formula & space group & case & method & result \\
\hline
LaNi2Si2 & #139 & - & r2SCAN & resistivity at 300 K of a square wire 8 nm wide in r2SCAN, with any correction for spin-orbit coupling 26.8 μΩ cm; Drude lifetime of the electrons at 300 K in r2SCAN, with any correction for spin-orbit coupling 8.6 fs; phonon-limited resistivity at 77 K by Ziman's formula in r2SCAN, with any correction for spin-orbit coupling 4.40 μΩ cm; plasma energy in r2SCAN, with any correction for spin-orbit coupling 4.64 eV; rise of the phonon-limited resistivity with temperature at 300 K in r2SCAN, with any correction for spin-orbit coupling 0.363 % per K; ratio of the highest to the lowest resistivity by direction in r2SCAN, with any correction for spin-orbit coupling 1.72 \\
La3AgO & #63 & - & r2SCAN & resistivity at 300 K of a square wire 8 nm wide in r2SCAN, with any correction for spin-orbit coupling 122.3 μΩ cm; Drude lifetime of the electrons at 300 K in r2SCAN, with any correction for spin-orbit coupling 4.6 fs; phonon-limited resistivity at 77 K by Ziman's formula in r2SCAN, with any correction for spin-orbit coupling 28.92 μΩ cm; plasma energy in r2SCAN, with any correction for spin-orbit coupling 2.82 eV; rise of the phonon-limited resistivity with temperature at 300 K 0.343 % per K; ratio of the highest to the lowest resistivity by direction in r2SCAN, with any correction for spin-orbit coupling 1.47 \\
MoN & P63/mmc & - & r2SCAN & resistivity at 300 K of a square wire 8 nm wide in r2SCAN, with any correction for spin-orbit coupling 19.3 μΩ cm; Drude lifetime of the electrons at 300 K in r2SCAN, with any correction for spin-orbit coupling 5.6 fs; phonon-limited resistivity at 77 K by Ziman's formula in r2SCAN, with any correction for spin-orbit coupling 2.17 μΩ cm; plasma energy in r2SCAN, with any correction for spin-orbit coupling 6.83 eV; rise of the phonon-limited resistivity with temperature at 300 K in r2SCAN, with any correction for spin-orbit coupling 0.406 % per K; ratio of the highest to the lowest resistivity by direction 4.13 \\
Sc5Se4S & #166 & spin-orbit: if heavy & r2SCAN & resistivity at 300 K of a square wire 8 nm wide in r2SCAN, with any correction for spin-orbit coupling 70.1 μΩ cm \\
Nb3BeC & Cmcm & - & r2SCAN & resistivity at 300 K of a square wire 8 nm wide in r2SCAN, with any correction for spin-orbit coupling 21.5 μΩ cm; Drude lifetime of the electrons at 300 K in r2SCAN, with any correction for spin-orbit coupling 11.5 fs; phonon-limited resistivity at 77 K by Ziman's formula in r2SCAN, with any correction for spin-orbit coupling 3.36 μΩ cm; plasma energy in r2SCAN, with any correction for spin-orbit coupling 3.87 eV; rise of the phonon-limited resistivity with temperature at 300 K in r2SCAN, with any correction for spin-orbit coupling 0.402 % per K; ratio of the highest to the lowest resistivity by direction in r2SCAN, with any correction for spin-orbit coupling 3.25 \\
ε-dititanium nitride & - & - & r2SCAN & resistivity at 300 K of a square wire 8 nm wide in r2SCAN, with any correction for spin-orbit coupling 18.5 μΩ cm; Drude lifetime of the electrons at 300 K in r2SCAN, with any correction for spin-orbit coupling 13.7 fs; phonon-limited resistivity at 77 K by Ziman's formula in r2SCAN, with any correction for spin-orbit coupling 1.46 μΩ cm; plasma energy in r2SCAN, with any correction for spin-orbit coupling 3.95 eV; rise of the phonon-limited resistivity with temperature at 300 K in r2SCAN, with any correction for spin-orbit coupling 0.451 % per K; ratio of the highest to the lowest resistivity by direction 2.90 \\
Sc3Se4 & #65 & - & r2SCAN & resistivity at 300 K of a square wire 8 nm wide in r2SCAN, with any correction for spin-orbit coupling 48.1 μΩ cm; Drude lifetime of the electrons at 300 K 14.8 fs; phonon-limited resistivity at 77 K by Ziman's formula in r2SCAN, with any correction for spin-orbit coupling 3.59 μΩ cm; plasma energy in r2SCAN 3.40 eV; rise of the phonon-limited resistivity with temperature at 300 K in r2SCAN, with any correction for spin-orbit coupling 0.373 % per K; ratio of the highest to the lowest resistivity by direction in r2SCAN, with any correction for spin-orbit coupling 1.12 \\
MoAlB MAB phase & Cmcm & - & r2SCAN & resistivity at 300 K of a square wire 8 nm wide in r2SCAN, with any correction for spin-orbit coupling 23.7 μΩ cm; Drude lifetime of the electrons at 300 K in r2SCAN, with any correction for spin-orbit coupling 23.1 fs; phonon-limited resistivity at 77 K by Ziman's formula in r2SCAN, with any correction for spin-orbit coupling 1.81 μΩ cm; plasma energy in r2SCAN, with any correction for spin-orbit coupling 3.14 eV; rise of the phonon-limited resistivity with temperature at 300 K in r2SCAN, with any correction for spin-orbit coupling 0.439 % per K; ratio of the highest to the lowest resistivity by direction in r2SCAN, with any correction for spin-orbit coupling 6.47 \\
ZrMo7 & #229 & - & r2SCAN & resistivity at 300 K of a square wire 8 nm wide in r2SCAN, with any correction for spin-orbit coupling 17.7 μΩ cm; Drude lifetime of the electrons at 300 K in r2SCAN, with any correction for spin-orbit coupling 15.3 fs; phonon-limited resistivity at 77 K by Ziman's formula in r2SCAN, with any correction for spin-orbit coupling 0.69 μΩ cm; plasma energy in r2SCAN, with any correction for spin-orbit coupling 7.18 eV; rise of the phonon-limited resistivity with temperature at 300 K in r2SCAN, with any correction for spin-orbit coupling 0.380 % per K; ratio of the highest to the lowest resistivity by direction in r2SCAN, with any correction for spin-orbit coupling 1.00 \\
Pd3S4 & #166 & - & r2SCAN & resistivity at 300 K of a square wire 8 nm wide in r2SCAN, with any correction for spin-orbit coupling 40.8 μΩ cm; Drude lifetime of the electrons at 300 K 9.9 fs; phonon-limited resistivity at 77 K by Ziman's formula in r2SCAN, with any correction for spin-orbit coupling 5.78 μΩ cm; plasma energy in r2SCAN 3.77 eV; rise of the phonon-limited resistivity with temperature at 300 K in r2SCAN, with any correction for spin-orbit coupling 0.365 % per K; ratio of the highest to the lowest resistivity by direction in r2SCAN, with any correction for spin-orbit coupling 3.57 \\
Sc5SiSe5 & #12 & - & r2SCAN & resistivity at 300 K of a square wire 8 nm wide in r2SCAN, with any correction for spin-orbit coupling 44.4 μΩ cm; Drude lifetime of the electrons at 300 K in r2SCAN, with any correction for spin-orbit coupling 21.9 fs; phonon-limited resistivity at 77 K by Ziman's formula in r2SCAN, with any correction for spin-orbit coupling 3.17 μΩ cm; plasma energy in r2SCAN, with any correction for spin-orbit coupling 2.83 eV; rise of the phonon-limited resistivity with temperature at 300 K in r2SCAN, with any correction for spin-orbit coupling 0.386 % per K; ratio of the highest to the lowest resistivity by direction in r2SCAN, with any correction for spin-orbit coupling 1.32 \\
YGa3 & #194 & - & r2SCAN & resistivity at 300 K of a square wire 8 nm wide in r2SCAN, with any correction for spin-orbit coupling 16.4 μΩ cm; Drude lifetime of the electrons at 300 K in r2SCAN, with any correction for spin-orbit coupling 12.0 fs; phonon-limited resistivity at 77 K by Ziman's formula in r2SCAN, with any correction for spin-orbit coupling 3.17 μΩ cm; plasma energy in r2SCAN, with any correction for spin-orbit coupling 4.62 eV; rise of the phonon-limited resistivity with temperature at 300 K in r2SCAN, with any correction for spin-orbit coupling 0.357 % per K; ratio of the highest to the lowest resistivity by direction in r2SCAN, with any correction for spin-orbit coupling 2.72 \\
Ti3Al3C & #227 & - & r2SCAN & resistivity at 300 K of a square wire 8 nm wide in r2SCAN, with any correction for spin-orbit coupling 143.5 μΩ cm; Drude lifetime of the electrons at 300 K in r2SCAN, with any correction for spin-orbit coupling 8.5 fs; phonon-limited resistivity at 77 K by Ziman's formula 11.41 μΩ cm; plasma energy in r2SCAN, with any correction for spin-orbit coupling 2.22 eV; rise of the phonon-limited resistivity with temperature at 300 K in r2SCAN, with any correction for spin-orbit coupling 0.405 % per K; ratio of the highest to the lowest resistivity by direction in r2SCAN, with any correction for spin-orbit coupling 1.00 \\
Ca2ScO3 & Immm & - & r2SCAN & resistivity at 300 K of a square wire 8 nm wide in r2SCAN, with any correction for spin-orbit coupling 38.5 μΩ cm; Drude lifetime of the electrons at 300 K in r2SCAN, with any correction for spin-orbit coupling 11.5 fs; phonon-limited resistivity at 77 K by Ziman's formula in r2SCAN, with any correction for spin-orbit coupling 1.28 μΩ cm; plasma energy in r2SCAN, with any correction for spin-orbit coupling 4.23 eV; rise of the phonon-limited resistivity with temperature at 300 K in r2SCAN, with any correction for spin-orbit coupling 0.442 % per K; ratio of the highest to the lowest resistivity by direction in r2SCAN, with any correction for spin-orbit coupling 1.17 \\
B20 rhodium monogermanide & #198 & - & r2SCAN & resistivity at 300 K of a square wire 8 nm wide in r2SCAN, with any correction for spin-orbit coupling 135.5 μΩ cm; Drude lifetime of the electrons at 300 K 30.4 fs; phonon-limited resistivity at 77 K by Ziman's formula in r2SCAN, with any correction for spin-orbit coupling 9.75 μΩ cm; plasma energy in r2SCAN 1.69 eV; rise of the phonon-limited resistivity with temperature at 300 K in r2SCAN, with any correction for spin-orbit coupling 0.357 % per K; ratio of the highest to the lowest resistivity by direction in r2SCAN, with any correction for spin-orbit coupling 1.00 \\
Zr3GeSi & #65 & - & r2SCAN & resistivity at 300 K of a square wire 8 nm wide in r2SCAN, with any correction for spin-orbit coupling 48.7 μΩ cm; Drude lifetime of the electrons at 300 K in r2SCAN, with any correction for spin-orbit coupling 10.9 fs; phonon-limited resistivity at 77 K by Ziman's formula 5.19 μΩ cm; plasma energy in r2SCAN, with any correction for spin-orbit coupling 3.41 eV; rise of the phonon-limited resistivity with temperature at 300 K in r2SCAN, with any correction for spin-orbit coupling 0.373 % per K; ratio of the highest to the lowest resistivity by direction in r2SCAN, with any correction for spin-orbit coupling 1.17 \\